formula	space group	system	method	result
B-Ta2O5	No. 15	W on the Ta site	DFT-HSE06	minimum W–O interatomic distance in charge state +1 1.75 Å; magnitude of the W displacement from its lattice site for defect charge +1 0.02 Å; minimum W–O interatomic distance in charge state 0 1.76 Å; magnitude of the W displacement from its lattice site for defect charge 0 0.04 Å; minimum W–O interatomic distance in charge state -1 1.87 Å; magnitude of the W displacement from its lattice site for defect charge -1 0.09 Å
zircon-type ZrSiO4	-	W interstitial defect	DFT-r2SCAN	minimum W–O interatomic distance in charge state -2 2.15 Å; minimum W–O interatomic distance in charge state -4 2.16 Å